First-principles data

K$_{2}$CaMg$_{2}$Te$_{4}$ (C2/m) by DFT (PBEsol) (remark: without LO-TO splitting) -> maximum zone-center phonon frequency (no LO-TO splitting) 295 cm-1
Ga$_{2}$Al$_{3}$As$_{5}$ (Cm), -1.6% uniaxial strain along [100] by SevenNet-0 (machine-learned potential) (remark: without LO-TO splitting) -> maximum zone-center phonon frequency (no LO-TO splitting) 322 cm-1